a Pca2_1 HfO2 (001) slab in vacuum (4 cation layers) (polar axis c, bare, faces named by its polarization as cut) was studied in r2SCAN+rVV10 (remark: not checked against measurements; the film left that phase as it relaxed, and what it became depends on the search), where its mean bond length in cation layer 1 (counted from the polarization's positive face) equals 2.047 Å, its mean bond length in cation layer 2 (counted from the polarization's positive face) equals 2.090 Å, its mean bond length in cation layer 3 (counted from the polarization's positive face) equals 2.090 Å and its mean bond length in cation layer 4 (counted from the polarization's positive face) equals 2.047 Å. a slab model of the monoclinic ZrO2 (-101) surface (P21/c, free-standing, 8 cation layers) (with 3 H2O taken up on each face per 35 Å² cell) was studied in r2SCAN+rVV10 (remark: not checked against measurements), where its mean bond length in cation layer 1 (counted from the surface, mean of both faces) equals 2.140 Å, its mean bond length in cation layer 2 (counted from the surface, mean of both faces) equals 2.135 Å, its mean bond length in cation layer 3 (counted from the surface, mean of both faces) equals 2.139 Å and its mean bond length in cation layer 4 (counted from the surface, mean of both faces) equals 2.140 Å.